Calculated properties

crystal; symmetry; case; theory; remark; result
Ti5Ge3; P63/mcm; dilute As solute; DFT-r2SCAN; it replaces Ge; "solution energy at the solubility limit 0.01 eV; solute relaxation volume -0.9 Å³ per solute atom"
alpha-MoSi2; -; single platinum impurity atom; DFT-r2SCAN; it replaces Mo; "solution energy at the solubility limit 2.29 eV; solute relaxation volume 2.3 Å³ per solute atom"
α-Ta2C; -; single silicon impurity atom; DFT-r2SCAN; it replaces C; "solution energy at the solubility limit 3.30 eV; solute relaxation volume 10.5 Å³ per solute atom; strongest solute–vacancy binding energy among neighboring sites 0.18 eV"
WTa; Pm-3m; single manganese impurity atom; DFT-r2SCAN; it replaces W; "solution energy at the solubility limit 0.40 eV; solute relaxation volume -2.0 Å³ per solute atom; magnetic moment of the solute atom 2.9 μ_B"
fct PtFe; -; single copper impurity atom; DFT-r2SCAN; it replaces Fe; "solution energy at the solubility limit 0.24 eV; solute relaxation volume -0.6 Å³ per solute atom"
Ru7Co; P-6m2; single tin impurity atom; DFT-r2SCAN; it replaces Ru; "solution energy at the solubility limit 0.72 eV; solute relaxation volume 6.2 Å³ per solute atom"
tetragonal Fe2B; -; dilute substitutional N impurity at the B site; DFT-r2SCAN; -; "solution energy at the solubility limit 3.39 eV; solute relaxation volume 0.1 Å³ per solute atom"
Sc5S6; C2/m; dilute substitutional La impurity at the Sc site; DFT-r2SCAN; -; "solution energy at the solubility limit 0.90 eV; solute relaxation volume 18.7 Å³ per solute atom"
Ga4Ca; C2/m; single aluminum impurity atom; DFT-r2SCAN; it replaces Ga; "solution energy at the solubility limit 0.05 eV; solute relaxation volume 0.2 Å³ per solute atom"
hexagonal TaB2; -; single ruthenium impurity atom; DFT-r2SCAN; it replaces Ta; "solution energy at the solubility limit 1.22 eV; solute relaxation volume -1.0 Å³ per solute atom; strongest solute–vacancy binding energy among neighboring sites 0.30 eV"
L10 PtNi; -; single copper impurity atom; DFT-r2SCAN; it replaces Ni; "solution energy at the solubility limit 0.00 eV; solute relaxation volume 1.1 Å³ per solute atom"
Fe2Sc3Si3; Cmcm; single zinc impurity atom; DFT-r2SCAN; it replaces Fe; "solution energy at the solubility limit 0.58 eV; solute relaxation volume 4.2 Å³ per solute atom"
Ti4C3N; Pm-3m; dilute substitutional Zr impurity at the Ti site; DFT-r2SCAN; -; "solution energy at the solubility limit 0.58 eV; solute relaxation volume 6.2 Å³ per solute atom"
ScAg2Al; Fm-3m; dilute Ba solute; DFT-r2SCAN; it replaces Sc; "solution energy at the solubility limit 2.40 eV; solute relaxation volume 26.2 Å³ per solute atom"
AlTi8C4; I4/m; single magnesium impurity atom; DFT-r2SCAN; it replaces Al; "solution energy at the solubility limit 0.03 eV; solute relaxation volume 4.4 Å³ per solute atom"
fluorite-type CoSi2; Fm-3m; single niobium impurity atom; DFT-r2SCAN; it replaces Si; "solution energy at the solubility limit 1.58 eV; solute relaxation volume 8.9 Å³ per solute atom"